compound & space group & system & theory & remark & a$_{iso}$(¹¹⁹Sn) [MHz] & ¹¹⁹Sn dipolar hyperfine coupling T (A∥ = a$_{iso}$ + 2T) [MHz] \\
\hline
rutile tin(IV) oxide & P4$_2$/mnm & Sc$_{Sn}$, charge +1, spin 1, about C2v symmetry, nucleus: Sn with 6 O at 2.04 to 2.07 Å, 4.73 Å from the atom with the most spin, mean of 2 alike & DD-PBE0 on HSE06 geometries & the isotropic part lacks core polarization & 5.60 & 0.08 \\